Hf2CrPd (Fm-3m) by DFT (PBEsol) (remark: without LO-TO splitting) → highest Γ-point phonon frequency 199 1/cm
Ba2Rh2Zn (R-3m) by r2SCAN+rVV10 (remark: doubtful) → DOS near EF (about ±0.2 eV) 0.628 states/eV per atom